DFT results

am-InGaZnO4, O atom (bonded to 1 In, 1 Ga and 3 Zn; 3.21 Å from the defect) at an O vacancy holding two H (charge +2; as one H on metal and a hydroxyl; the missing O was bonded to 1 Ga and 3 Zn; nearest metals Zn at 1.8 Å, Zn at 1.9 Å, Zn at 2.7 Å, Ga at 3.1 Å and In at 3.4 Å) / r²SCAN (remark: not checked against measurements; a learned potential made the glass; without the cell's charged background, about 0.2 eV higher per unit of positive charge; with the core hole its sign may differ) / initial-state contribution to the O 1s binding energy shift from the average over O atoms in the defect-free film 0.44 eV / initial-state O 1s core-level binding energy shift relative to the same atom in the defect-free structure 0.22 eV